Computed values

formula	symmetry	system	functional	remark	spin polarisation near the Fermi level [%]	maximum atom-resolved spin moment [μ_B]
TiHfI5Br	Cm, monoclinic	superlattice with 1/1 periodicity	DFT (LDA)	doubtful: the k-mesh, or the interpolation on it, may be too coarse	49.42	0.545